compound & symmetry & theory & ΔH$_f$ [eV per atom] \\
\hline
In4Ga2P3As3 & Cm & LDA & -0.23 \\